formula  system  method  remark  result
dissociation of adsorbed CH$_2$C(CH$_2$)CCH into adsorbed CH$_2$C(CH)CCH and adsorbed H on the Ru/Si-terminated (110) surface of CsCl-type RuSi  -  optB88-vdW//rev-vdW-DF2  the same calculation in rev-vdW-DF2 missed its lab check  activation barrier from the adsorbed reactant 0.94 eV
dissociation of adsorbed PF$_2$ into PF* and F* on Si-terminated CoSi$_2$(111)  -  r²SCAN+rVV10//rev-vdW-DF2  the same calculation in rev-vdW-DF2 missed its lab check  activation barrier from the adsorbed reactant 0.86 eV
ring C–H scission of adsorbed ethylcyclopentadiene to adsorbed EtCp and H on the (10-11) face of Ru  EtCpH: 1-ethylcyclopentadiene  rev-vdW-DF2  this method missed its lab check  activation barrier from the adsorbed reactant 0.25 eV; energy of the transition state relative to the gas-phase reactant -2.63 eV
BN* dissociation to B* and N* on the Ni/Si-terminated NiSi(111) surface  -  r²SCAN+rVV10//rev-vdW-DF2  the same calculation in rev-vdW-DF2 missed its lab check; the barrier may be far too high, as the path may not begin at the reactant's lowest pose  activation barrier from the adsorbed reactant 1.65 eV